adsorbate-free Si0.5Ge0.5(100) with p(2×2) dimer buckling, one impact of a neutral 15 eV Ar atom, incident along the normal, aimed at a point 0.1 Å from the highest atom, which is Ge, on a line that passes 0.09 Å from Ge at the top and 1.84 Å from Ge 1.7 Å below the top, slab at 0 K by r²SCAN molecular dynamics (remark: one trajectory, not a mean) → smallest projectile–Ge internuclear distance during the collision 1.64 Å, largest kinetic energy acquired by a recoiling Si atom of the target 2.56 eV, largest kinetic energy acquired by a recoiling Ge atom of the target 11.76 eV